{"compound": "SnSi3C2Ge2", "space_group": "Pm", "system": "(010) biaxial strain, ε = -0.8%", "method": "GFN1-xTB (tight binding)", "density of states within about 0.2 eV of the Fermi level [states/eV per atom]": 0.031, "energy relative to the unstrained cell [meV/atom]": 1.569, "mean in-plane stress, positive in tension [GPa]": -1.891}
{"compound": "zircon-type ScPO4", "space_group": "I41/amd", "system": "+1.5% uniaxial strain along [110]", "method": "PBEsol", "mean transverse strain [%]": -0.514}